Relaxed structures from a DFT study of these cases:
- C on O's site with added H near the interface of amorphous HfO2 on amorphous InGaZn4O7
- C on O's site near the interface of amorphous HfO2 on amorphous InGaZn4O7

They can include metastable forms and reference structures, such as a clean host or a free molecule. Learned potentials proposed many of the starting structures, and made any amorphous part.

A periodic cell (CGa11HHf40In11O156Zn44, charge +5), relaxed in HSE06:
264
Lattice="11 0 0 0 11 0 0 0 26.5684" pbc="T T T"
O 4.36 8.562 0.133
O 10.971 7.056 0.527
O 2.946 6.416 0.629
In 1.582 2.412 0.857
O 6.752 8.878 0.947
O 9.748 9.417 0.924
Zn 7.338 7.03 1.056
Zn 0.218 10.698 1.056
O 6.191 5.477 1.314
Zn 5.944 1.715 1.412
Zn 2.84 8.285 1.435
O 1.336 4.372 1.45
In 7.988 10.414 1.525
O 5.19 10.904 1.534
O 1.833 9.845 1.714
Zn 4.439 5.983 1.914
O 10.976 1.471 2.046
Zn 10.279 7.861 2.167
Zn 3.358 10.957 2.163
O 7.864 1.298 2.286
O 2.713 1.766 2.475
Zn 5.517 9.101 2.536
O 8.975 3.939 2.605
Zn 7.011 4.309 2.644
Ga 9.376 2.178 2.716
O 5.559 3.108 2.671
O 8.537 7.063 2.725
O 4.227 7.724 2.894
Zn 1.572 5.049 3.195
O 3.544 5.288 3.55
O 0.213 6.426 3.622
O 7.086 9.858 3.614
In 3.822 3.113 3.699
Zn 1.072 1.674 3.754
In 9.258 5.485 3.952
O 10.274 9.024 4.045
O 4.082 10.479 4.036
Zn 8.187 8.401 4.14
Zn 5.863 0.181 4.431
O 1.798 3.372 4.413
O 9.971 1.648 4.49
O 7.289 4.886 4.591
Ga 3.722 6.886 4.578
Zn 10.139 10.766 4.739
Ga 0.434 7.802 4.846
O 2.258 8.195 4.814
O 5.116 2.025 5.045
O 1.351 0.162 5.207
Ga 2.819 9.926 5.153
Zn 6.441 3.377 5.372
O 10.204 4.721 5.723
O 5.124 7.346 5.706
O 8.389 7.328 5.756
Zn 1.201 4.417 5.917
Zn 9.645 2.854 6.022
Zn 6.623 6.125 6.002
O 2.561 5.809 6.134
O 8.931 10.5 6.478
O 6.053 10.87 6.48
O 7.836 2.459 6.748
O 0.271 7.554 6.653
Zn 4.802 1.469 6.82
O 5.391 4.494 6.774
Zn 5.355 8.953 6.763
Ga 1.287 1.019 6.859
O 3.41 9.465 6.918
O 0.439 2.612 6.999
Zn 2.181 7.517 7.139
Ga 7.537 0.68 7.182
In 9.727 6.17 7.212
Zn 8.334 8.644 7.184
H 9.565 10.582 7.231
Zn 3.782 5.202 7.527
O 3.019 1.171 7.559
O 7.716 5.605 7.771
C 0.63 10.532 8.133
O 6.666 8.557 8.223
In 6.683 3.889 8.328
O 5.453 2.16 8.528
O 10.439 10.396 8.508
Ga 3.233 10.542 8.491
O 10.525 4.926 8.729
O 3.285 6.899 8.7
O 9.238 7.695 8.721
O 1.47 9.731 8.663
Zn 0.648 3.365 8.809
O 2.495 4.137 8.949
O 7.908 0.358 8.95
Zn 3.574 2.546 9.232
In 7.16 6.747 9.454
O 4.557 9.979 9.602
Zn 4.386 8.028 9.824
Zn 9.024 1.601 9.884
O 5.753 5.151 9.887
In 10.454 8.748 10.026
In 6.918 9.801 10.005
O 2.668 0.706 10.125
O 10.922 1.852 10.058
O 7.846 3.135 10.098
Ga 10.245 5.725 10.312
In 2.408 5.884 10.321
Zn 6.271 2 10.362
O 0.58 6.992 10.565
O 6.101 8.018 10.845
Ga 1.031 0.594 10.899
O 4.426 2.509 11.016
O 8.546 6.142 10.957
O 8.736 9.173 11.209
O 6.418 0.362 11.3
In 4.277 0.231 11.422
Zn 4.868 4.409 11.407
O 0.676 9.856 11.354
Zn 8.311 4.277 11.585
O 10.601 4.481 11.65
O 3.518 7.554 11.575
O 2.797 4.669 11.931
Zn 10.594 2.637 12.033
Zn 1.901 8.476 12.215
Zn 2.827 2.665 12.384
Zn 8.269 7.574 12.443
O 9.064 1.537 12.469
Zn 9.058 10.557 12.549
O 1.128 1.513 12.554
Ga 5.073 8.016 12.661
O 4.894 9.843 12.876
Zn 0.195 5.568 13.156
Zn 6.399 0.14 13.294
O 3.927 1.191 13.289
O 5.026 4.257 13.366
O 6.614 7.17 13.382
O 8.198 4.16 13.473
O 1.314 7.097 13.514
Zn 3.235 5.059 13.848
O 9.508 6.656 13.79
Zn 0.935 10.883 13.82
Zn 6.55 5.219 13.868
O 7.669 9.904 13.893
O 2.313 9.501 13.951
O 10.274 9.94 13.986
O 6.595 1.905 14.082
Ga 8.376 2.388 14.103
O 2.671 3.158 14.354
Zn 10.664 8.083 14.37
O 4.502 7.827 14.546
Zn 3.859 10.559 14.541
O 10.825 4.209 14.576
Hf 4.772 2.474 14.731
Hf 0.964 2.654 15.232
Hf 2.505 7.77 15.184
O 9.66 1.704 15.322
Hf 9.184 5.253 15.336
O 1.334 0.688 15.535
O 2.793 5.806 15.548
Hf 8.833 10.249 15.535
O 7.188 5.865 15.618
Hf 6.405 7.761 15.57
O 4.674 0.794 15.939
O 8.378 8.371 16.03
O 8.105 3.687 16.102
O 4.847 3.895 16.148
O 0.651 7.954 16.056
O 7.552 0.535 16.429
O 2.957 9.04 16.77
O 10.331 9.96 16.844
O 1.665 3.357 16.878
O 5.804 9.224 16.856
O 9.724 6.036 17.044
O 5.34 6.686 17.002
Hf 1.348 10.338 17.136
Hf 8.689 2.101 17.3
Hf 3.204 4.797 17.289
Hf 6.497 4.75 17.397
Hf 5.778 0.167 17.578
Hf 10.289 7.915 17.612
O 10.123 3.545 18.077
Hf 4.384 8.048 18.123
O 1.863 0.843 18.224
O 7.173 2.984 18.307
O 10.121 1.052 18.356
O 2.928 6.499 18.361
O 4.796 4.462 18.549
Hf 0.755 2.411 18.672
O 7.588 5.875 18.702
O 0.741 9.105 18.695
O 4.587 10.02 18.848
O 7.426 0.416 18.886
O 8.841 8.652 18.908
O 0.08 6.607 19.146
O 5.059 1.595 19.172
O 2.22 3.987 19.186
Hf 9.44 5.14 19.232
Hf 9.183 10.637 19.623
O 5.515 7.558 19.769
Hf 4.136 3.358 20.113
Hf 1.647 5.722 20.235
Hf 7.091 2.06 20.304
Hf 7.58 7.729 20.252
O 8.54 3.662 20.41
Hf 4.313 0.091 20.522
O 0.482 2.116 20.609
Hf 1.125 8.991 20.635
O 2.356 10.525 20.679
O 10.801 4.718 20.813
O 2.571 7.562 20.843
O 8.832 1.162 20.854
O 8.846 6.429 20.947
O 10.705 10.388 21.025
O 3.295 1.818 21.131
O 5.83 3.479 21.126
O 8.163 9.563 21.191
O 3.433 4.969 21.267
O 6.083 0.59 21.417
Hf 9.814 2.763 21.681
Hf 4.634 7.389 21.677
O 4.671 9.482 21.788
Hf 1.556 0.96 21.936
O 10.908 7.908 22.033
O 6.641 7.986 22.141
O 1.307 5.815 22.381
Hf 10.069 5.93 22.533
O 5.685 5.893 22.623
O 7.797 2.562 22.697
Hf 6.513 10.045 22.669
O 1.606 3.029 22.943
O 1.42 9.658 22.926
Hf 9.876 9.855 22.907
O 10.781 1.119 23.041
Hf 6.456 4.089 23.017
Hf 2.802 4.508 23.182
O 10.207 3.946 23.285
O 3.562 7.353 23.381
Hf 1.516 7.616 23.44
O 8.179 5.47 23.455
O 8.228 10.864 23.523
O 2.558 0.824 23.708
O 4.538 3.46 23.655
O 8.834 8.223 23.739
Hf 7.051 7.097 24.084
O 5.672 0.595 24.247
O 10.92 6.702 24.466
O 6.02 8.901 24.479
Hf 0.355 2.473 24.601
Hf 7.682 1.459 24.657
O 2.403 5.67 24.812
O 10.715 9.686 24.784
Hf 4.047 1.827 24.886
Hf 1.812 10.397 24.924
O 7.101 3.53 24.988
Zn 9.016 4.155 24.972
O 9.439 2.065 25.211
O 5.575 6.095 25.246
O 2.108 8.409 25.244
Hf 3.879 7.129 25.45
O 2.301 2.904 25.513
Hf 9.849 8.052 25.641
O 10.863 4.118 25.783
O 3.603 10.994 25.838
O 8.178 6.982 25.874
O 0.831 0.831 26.042
Hf 5.502 10.135 26.084
O 7.236 0.321 26.306
Zn 5.845 4.358 26.271
O 5.024 2.575 26.445
Hf 1.084 5.563 26.413

A periodic cell (CGa11HHf40In11O156Zn44, charge +5), relaxed in HSE06:
264
Lattice="11 0 0 0 11 0 0 0 26.5684" pbc="T T T"
O 4.38 8.565 0.118
O 10.976 7.058 0.52
O 2.961 6.421 0.626
In 1.595 2.41 0.876
O 6.781 8.895 0.918
O 9.758 9.433 0.9
Zn 7.338 7.038 1.048
Zn 0.24 10.702 1.065
O 6.207 5.474 1.314
Zn 5.942 1.723 1.427
Zn 2.86 8.298 1.403
O 1.36 4.377 1.462
In 8.007 10.437 1.515
O 5.191 10.908 1.532
O 1.845 9.838 1.742
Zn 4.443 5.962 1.897
O 10.985 1.481 2.036
Zn 10.247 7.88 2.13
Zn 3.369 10.954 2.194
O 7.877 1.317 2.287
O 2.712 1.759 2.504
Zn 5.556 9.115 2.505
O 8.979 3.958 2.619
Ga 9.392 2.195 2.718
O 5.555 3.115 2.694
Zn 7.016 4.307 2.651
O 8.534 7.091 2.734
O 4.282 7.731 2.856
Zn 1.587 5.038 3.217
O 3.562 5.31 3.572
O 0.232 6.421 3.628
O 7.097 9.861 3.599
In 3.823 3.103 3.733
Zn 1.06 1.66 3.779
In 9.249 5.517 3.958
O 10.303 9.059 4.013
O 4.095 10.482 4.065
Zn 8.216 8.435 4.177
O 1.804 3.377 4.428
Zn 5.883 0.16 4.464
O 10.007 1.678 4.483
Ga 3.798 6.935 4.517
O 7.284 4.891 4.608
Ga 0.508 7.869 4.71
O 2.316 8.205 4.791
Zn 10.038 10.777 4.852
O 5.114 2.012 5.074
O 1.353 0.155 5.248
Ga 2.832 9.958 5.19
Zn 6.436 3.365 5.367
O 10.197 4.734 5.719
O 5.125 7.379 5.731
O 8.438 7.305 5.766
Zn 9.64 2.856 6.011
Zn 1.204 4.395 5.958
Zn 6.602 6.13 6.004
O 2.533 5.79 6.21
O 8.881 10.456 6.361
O 6.042 10.863 6.51
O 0.396 7.583 6.591
Zn 4.801 1.419 6.849
O 7.839 2.447 6.752
O 5.387 4.51 6.77
Zn 5.407 8.98 6.806
Ga 1.225 1.036 6.884
O 0.44 2.667 7.016
O 3.401 9.408 6.95
Ga 7.657 0.598 7.1
Zn 2.413 7.542 7.115
In 9.62 6.086 7.209
H 10.876 8.177 7.159
Zn 8.421 8.762 7.16
O 2.982 1.129 7.548
Zn 3.761 5.141 7.579
O 7.657 5.634 7.814
C 0.495 10.649 8.205
In 6.679 3.853 8.299
O 6.757 8.535 8.254
O 5.36 2.203 8.538
O 9.571 7.822 8.482
Ga 3.133 10.517 8.511
O 1.329 9.721 8.573
O 10.503 4.939 8.721
O 10.376 10.626 8.743
Zn 0.641 3.393 8.849
O 3.308 6.87 8.774
O 7.765 0.454 8.956
O 2.487 4.14 9.016
Zn 3.518 2.515 9.26
In 7.002 6.721 9.477
O 4.497 9.983 9.597
Zn 9.078 1.625 9.718
O 5.687 5.103 9.865
Zn 4.315 8.069 9.891
In 6.936 9.787 10.014
O 2.614 0.69 10.118
O 10.916 1.929 10.114
O 7.835 3.127 10.055
In 10.501 8.779 10.056
Zn 6.342 1.835 10.193
Ga 10.234 5.751 10.304
In 2.431 5.852 10.409
O 0.58 6.984 10.611
Ga 0.993 0.623 10.933
O 8.508 6.202 10.857
O 6.053 8.031 10.862
O 4.342 2.503 11.052
O 8.737 9.168 11.189
O 6.38 0.331 11.313
In 4.243 0.248 11.432
Zn 5.082 4.253 11.41
O 0.713 9.866 11.392
Zn 8.335 4.279 11.551
O 10.435 4.465 11.624
O 3.502 7.492 11.631
Zn 10.519 2.629 12.099
O 2.318 4.675 12.115
Zn 1.894 8.461 12.255
Zn 2.77 2.691 12.413
Zn 8.269 7.546 12.434
O 1.082 1.514 12.597
O 9.017 1.522 12.569
Zn 9.016 10.555 12.559
Ga 5.059 8.011 12.698
O 4.86 9.837 12.875
Zn 0.424 5.433 13.052
Zn 6.38 0.135 13.308
O 3.883 1.175 13.303
O 4.949 4.292 13.312
O 8.124 4.162 13.438
O 6.603 7.157 13.38
O 1.3 7.097 13.556
O 9.494 6.641 13.747
Zn 0.909 10.851 13.822
Zn 3.193 5.039 13.878
Zn 6.499 5.209 13.879
O 7.626 9.868 13.908
O 2.306 9.488 13.974
O 10.249 9.905 13.977
O 6.543 1.907 14.084
Ga 8.327 2.41 14.179
O 2.67 3.124 14.406
Zn 10.657 8.034 14.353
O 10.824 4.147 14.487
Zn 3.842 10.548 14.546
O 4.502 7.833 14.575
Hf 4.727 2.437 14.757
Hf 0.935 2.606 15.237
Hf 9.198 5.239 15.238
Hf 2.501 7.772 15.209
O 9.679 1.665 15.352
O 1.328 0.647 15.54
Hf 8.835 10.251 15.524
O 2.773 5.805 15.57
O 7.197 5.848 15.607
Hf 6.429 7.758 15.569
O 4.651 0.783 15.961
O 8.122 3.624 16.014
O 8.393 8.364 16.046
O 4.851 3.909 16.119
O 0.646 8.022 16.067
O 7.538 0.538 16.402
O 2.956 9.025 16.808
O 1.641 3.341 16.876
O 9.743 6.022 16.948
O 5.814 9.219 16.855
O 10.289 9.973 16.873
O 5.363 6.687 17.005
Hf 1.323 10.308 17.145
Hf 8.7 2.082 17.3
Hf 3.196 4.777 17.287
Hf 6.505 4.755 17.378
Hf 5.792 0.158 17.575
Hf 10.244 7.899 17.579
O 10.123 3.535 18.066
Hf 4.399 8.042 18.122
O 1.859 0.824 18.22
O 7.197 3.012 18.288
O 10.137 1.055 18.369
O 2.934 6.479 18.361
O 4.807 4.45 18.528
Hf 0.764 2.399 18.666
O 7.615 5.881 18.675
O 0.692 9.099 18.714
O 7.464 0.442 18.857
O 8.825 8.65 18.905
O 4.622 10.01 18.86
O 0.067 6.572 19.1
O 5.083 1.594 19.166
O 2.233 3.979 19.178
Hf 9.448 5.12 19.217
Hf 9.209 10.627 19.614
O 5.527 7.542 19.769
Hf 4.152 3.364 20.107
Hf 1.656 5.73 20.205
Hf 7.109 2.061 20.293
Hf 7.59 7.722 20.251
O 8.552 3.656 20.411
Hf 4.33 0.094 20.519
O 0.5 2.124 20.613
Hf 1.141 9.005 20.638
O 2.37 10.54 20.668
O 10.812 4.718 20.806
O 2.585 7.569 20.812
O 8.843 1.154 20.851
O 8.854 6.421 20.939
O 10.721 10.403 21.029
O 3.315 1.827 21.128
O 5.847 3.482 21.118
O 3.446 4.98 21.248
O 8.185 9.561 21.194
O 6.104 0.588 21.407
Hf 9.826 2.755 21.682
Hf 4.641 7.393 21.67
O 4.679 9.485 21.788
Hf 1.574 0.971 21.932
O 10.915 7.919 22.026
O 6.649 7.989 22.136
O 1.319 5.83 22.364
Hf 10.086 5.922 22.515
O 5.692 5.897 22.621
O 7.808 2.563 22.696
Hf 6.527 10.046 22.666
O 1.457 9.659 22.915
Hf 9.876 9.864 22.895
O 10.799 1.126 23.041
O 1.629 3.046 22.954
Hf 6.468 4.092 23.01
Hf 2.819 4.532 23.168
O 10.221 3.947 23.281
O 8.189 5.473 23.446
O 3.559 7.338 23.37
Hf 1.514 7.624 23.441
O 8.236 10.871 23.523
O 2.569 0.839 23.708
O 4.548 3.47 23.656
O 8.831 8.236 23.739
Hf 7.061 7.098 24.078
O 5.681 0.603 24.246
O 10.921 6.703 24.455
O 6.026 8.904 24.47
Hf 0.374 2.476 24.606
Hf 7.693 1.47 24.655
O 2.408 5.667 24.815
O 10.736 9.676 24.759
Hf 4.055 1.839 24.89
Hf 1.828 10.402 24.914
O 7.113 3.538 24.982
Zn 9.031 4.163 24.964
O 9.453 2.071 25.206
O 5.585 6.098 25.244
O 2.121 8.413 25.243
Hf 3.888 7.131 25.438
O 2.311 2.899 25.537
Hf 9.855 8.054 25.625
O 10.874 4.122 25.786
O 3.614 10.998 25.831
O 8.189 6.976 25.869
O 0.843 0.823 26.039
Hf 5.516 10.146 26.071
O 7.242 0.338 26.305
Zn 5.861 4.362 26.265
Hf 1.095 5.561 26.421
O 5.037 2.582 26.452

A periodic cell (CGa11HHf40In11O156Zn44, charge +4, net moment 1 μB), relaxed in HSE06:
264
Lattice="11 0 0 0 11 0 0 0 26.5684" pbc="T T T"
O 4.359 8.498 0.165
O 10.935 7.084 0.578
In 1.598 2.454 0.749
O 2.813 6.437 0.804
O 9.713 9.498 0.88
O 6.758 8.874 0.974
Zn 0.199 10.75 1
Zn 7.375 7.028 1.078
Zn 5.909 1.69 1.344
O 1.189 4.362 1.342
O 6.248 5.461 1.324
Zn 2.837 8.372 1.435
O 5.14 10.882 1.546
In 7.956 10.449 1.553
O 1.822 9.925 1.726
O 10.951 1.518 1.947
Zn 4.552 6.03 1.933
Zn 10.215 8.041 2.127
Zn 3.343 0.031 2.228
O 7.843 1.322 2.337
O 2.649 1.882 2.491
O 5.514 3.111 2.576
O 8.972 3.948 2.598
Zn 1.836 5.604 2.566
Zn 5.518 9.121 2.562
Ga 9.377 2.187 2.704
Zn 7.01 4.248 2.666
O 8.606 7.097 2.762
O 4.247 7.721 2.907
O 3.526 5.253 3.504
Zn 1.018 1.62 3.624
O 7.077 9.856 3.617
In 3.862 3.119 3.737
O 0.403 6.247 3.77
In 9.286 5.485 3.935
O 10.312 9.047 4.011
O 4.072 10.586 4.095
Zn 8.22 8.448 4.194
Zn 5.912 0.201 4.481
O 10.069 1.701 4.456
O 7.314 4.904 4.587
Ga 3.735 6.942 4.598
O 2.26 8.297 4.677
Ga 0.477 7.84 4.78
O 5.209 2.07 5.045
O 1.966 3.063 4.97
Zn 10.2 10.778 5.005
O 1.342 0.233 5.219
Ga 2.788 9.988 5.181
Zn 1.174 4.923 5.344
Zn 6.534 3.396 5.443
O 10.229 4.704 5.734
O 5.171 7.431 5.673
O 8.381 7.334 5.782
Zn 9.618 2.864 5.982
O 2.686 5.956 5.958
Zn 6.634 6.166 6.007
Ga 1.749 1.758 6.251
O 0.32 7.411 6.542
O 8.981 10.501 6.467
O 6.129 10.906 6.515
O 7.873 2.463 6.788
O 5.459 4.517 6.786
Zn 5.275 9.039 6.772
Zn 4.992 1.498 6.869
O 3.283 9.491 6.947
Zn 8.307 8.812 7.119
Ga 7.731 0.627 7.208
O 0.25 2.334 7.244
In 9.693 6.236 7.227
Zn 2.156 7.534 7.169
O 3.122 1.347 7.361
Zn 3.79 5.208 7.38
H 0.056 1.567 7.815
O 7.708 5.602 7.839
C 0.942 10.543 8.136
O 6.572 8.633 8.203
O 0.368 9.51 8.2
In 6.699 3.889 8.409
Ga 2.978 10.778 8.431
O 5.476 2.202 8.607
O 3.339 6.866 8.562
O 9.068 7.813 8.652
O 2.616 4.179 8.813
O 10.668 5.268 8.799
Zn 0.701 3.667 8.911
O 7.923 0.399 9.043
Zn 3.612 2.577 9.264
In 7.072 6.85 9.415
O 4.316 10.089 9.528
Zn 4.267 8.176 9.619
O 5.496 5.283 9.914
O 2.61 0.988 9.985
O 10.963 2.302 10.049
In 10.01 9.015 9.983
In 6.732 9.881 9.98
Zn 9.088 1.611 10.091
O 7.681 3.21 10.261
In 3.169 5.617 10.311
Ga 10.288 6.045 10.393
Zn 6.173 1.924 10.463
O 10.419 10.892 10.626
O 0.261 7.563 10.715
O 5.933 8.055 10.774
Ga 1.012 0.779 10.892
O 8.46 6.258 10.907
O 4.4 2.767 11.067
O 3.451 7.492 11.31
O 8.398 9.262 11.344
O 6.083 0.279 11.35
Zn 5.44 4.311 11.539
In 3.905 10.951 11.545
Zn 8.422 4.424 11.65
O 10.502 4.757 11.705
Zn 1.736 8.281 11.865
O 1.879 10.24 11.863
Zn 10.688 2.889 11.982
O 2.477 4.792 12.109
O 9.072 1.73 12.34
Zn 9.312 10.749 12.311
Zn 2.918 2.776 12.381
Zn 8.192 7.608 12.424
O 1.159 1.785 12.541
Ga 4.935 7.871 12.552
Zn 0.753 5.468 13.054
O 4.813 9.658 13.058
O 3.946 1.133 13.314
Zn 6.404 10.928 13.256
O 5.238 4.252 13.397
O 6.538 7.27 13.399
O 1.228 7.301 13.457
O 8.198 4.257 13.559
Zn 1.167 10.935 13.697
O 10.321 10.086 13.815
Ga 8.331 2.44 13.946
Zn 3.537 5.214 13.931
O 9.255 6.862 13.938
O 6.64 1.756 14
O 4.007 7.131 13.997
Zn 6.564 5.385 14.098
Zn 10.62 8.176 14.24
O 7.572 9.781 14.262
O 2.938 3.251 14.354
O 10.933 4.341 14.544
Zn 3.953 10.572 14.637
Hf 4.877 2.412 14.747
O 2.271 9.708 14.828
O 9.458 1.686 15.233
Hf 1.202 2.852 15.165
Hf 2.427 7.607 15.216
Hf 9.277 5.364 15.34
Hf 6.991 8.121 15.393
O 1.193 0.924 15.451
Hf 9.084 10.547 15.486
O 2.628 5.67 15.721
O 7.272 6.107 15.756
O 0.538 7.76 15.945
O 4.775 0.767 16
O 5.011 3.813 16.152
O 8.139 3.863 16.187
O 8.714 8.541 16.198
O 7.657 0.483 16.6
O 10.562 10.041 16.684
O 5.867 9.025 16.753
O 1.809 3.324 16.921
O 2.999 8.642 16.93
Hf 1.545 10.28 16.855
O 5.062 6.279 17.103
O 9.785 6.027 17.157
Hf 8.737 2.215 17.254
Hf 6.52 4.75 17.431
Hf 3.34 4.799 17.401
Hf 5.864 0.075 17.636
Hf 10.349 7.96 17.56
O 1.938 0.747 18.074
O 10.218 3.53 18.066
Hf 4.446 7.85 18.103
O 10.06 1.03 18.325
O 7.196 2.856 18.317
O 0.835 9.101 18.509
Hf 0.834 2.29 18.58
O 4.883 4.237 18.645
O 2.955 6.363 18.675
O 7.632 5.862 18.768
O 4.699 9.863 18.816
O 8.922 8.624 18.962
O 7.354 0.195 19.062
O 5.078 1.457 19.19
Hf 9.516 5.142 19.226
O 2.26 3.849 19.261
O 0.172 6.705 19.306
Hf 9.205 10.617 19.606
O 5.576 7.449 19.831
Hf 4.121 3.203 20.167
Hf 7.109 1.965 20.319
Hf 1.717 5.604 20.302
Hf 7.634 7.663 20.273
O 8.588 3.59 20.372
Hf 1.063 8.78 20.433
O 0.532 1.951 20.526
Hf 4.335 10.914 20.494
O 2.377 10.288 20.595
O 10.848 4.634 20.801
O 8.868 1.094 20.886
O 8.881 6.348 20.986
O 10.782 10.268 20.966
O 3.297 1.6 21.127
O 2.525 7.481 21.082
O 5.843 3.361 21.157
O 8.253 9.489 21.275
O 3.445 4.836 21.366
O 6.078 0.494 21.452
Hf 9.913 2.71 21.586
Hf 4.676 7.295 21.705
O 4.699 9.369 21.817
Hf 1.55 0.727 21.856
O 10.911 7.838 22.044
O 6.683 7.91 22.17
O 1.3 5.704 22.478
Hf 10.091 5.868 22.562
O 7.805 2.482 22.716
O 5.732 5.824 22.685
Hf 6.553 9.968 22.678
O 1.548 2.928 22.837
Hf 9.895 9.781 22.847
O 1.413 9.634 22.936
O 10.777 0.997 22.987
Hf 6.458 3.993 23.017
O 10.194 3.851 23.238
Hf 2.756 4.353 23.261
Hf 1.601 7.592 23.336
O 8.211 5.398 23.519
O 3.644 7.314 23.457
O 4.542 3.356 23.627
O 8.246 10.764 23.575
O 2.534 0.759 23.682
O 8.873 8.126 23.739
Hf 7.061 7.026 24.109
O 5.684 0.523 24.256
Hf 0.342 2.378 24.5
O 10.976 6.672 24.511
O 6.072 8.851 24.517
Hf 7.697 1.395 24.626
Hf 4.053 1.721 24.83
O 10.705 9.68 24.784
Zn 8.993 4.06 24.934
O 2.461 5.582 24.903
Hf 1.796 10.335 24.903
O 7.065 3.447 25.008
O 9.448 1.99 25.199
O 2.102 8.344 25.218
O 5.559 6.056 25.309
O 2.291 2.889 25.355
Hf 3.849 7.058 25.49
Hf 9.852 8.052 25.613
O 10.845 4.07 25.691
O 3.606 10.91 25.81
O 8.185 6.981 25.901
O 0.87 0.831 26.014
Hf 5.505 10.077 26.086
Zn 5.813 4.301 26.282
Hf 0.953 5.585 26.279
O 7.167 0.361 26.359
O 4.905 2.556 26.431
